Task: estimate the RPBE//rev-vdW-DF2 result for CH3CH2CHC* dissociation into CH3CHCHC* + H* on ScSi(010) (Sc/Si termination, c < a < b setting) (remark: not checked against measurements; the program warned about an electronic state).
Answer: reaction energy for separately adsorbed reactants and products -0.03 eV